Simulation summary

HfTi2Cr2N5 (space group R3m, #160), -2.4% (10-10) biaxial strain by r2SCAN => volume 9.4 Å3/atom